DFT results

Calculations on Sc6RhGa5 (No. 65) with r²SCAN yield an electrons per atom (filled shells, Sc 3d) of 1.9, a band centre from the Fermi level (filled shells, Sc 3d) of -2.21 eV, an electrons per atom (filled shells, Rh 4d) of 8.3, a band centre from the Fermi level (filled shells, Rh 4d) of -2.92 eV, an electrons per atom (filled shells, Ga 4s) of 1.2 and a band centre from the Fermi level (filled shells, Ga 4s) of -6.90 eV.
With r²SCAN, we obtain for CaHgSn (No. 186) a mean Bader charge (Ca) of 1.39 e, a mean Bader charge (Hg) of -0.88 e and a mean Bader charge (Sn) of -0.52 e.
With r²SCAN, we obtain for Y3Pd7Ge2 (No. 139) an electrons per atom (filled shells, Ge 4p) of 3.0 and a band centre from the Fermi level (filled shells, Ge 4p) of -3.58 eV.
With r²SCAN, we obtain for YScRh (No. 11) a nearest neighbours (Sc–Rh) of 2.60 Å and a nearest neighbours (Y–Rh) of 2.83 Å.